Calculated properties

CoNi3Cu2 [Pmn21, No. 31] | PET-OMat-S (machine-learned potential) | lowest ω_opt(Γ) (< 0 if imaginary): 60.03 1/cm
(010)-oriented HgZn2SSe2 surface [Imm2, No. 44], 4.0 Å thick film | HISS | EA: 3.42 eV
Hg2Mg3STe2Se2 [Pm, No. 6] | DFT-LDA (remark: doubtful: it includes the strain energy of another functional's geometry) | heat of formation: -0.70 eV per atom
ScTi4In5 [P4/mmm] | DFT (PBEsol) | cell volume per atom: 19.0 A^3/atom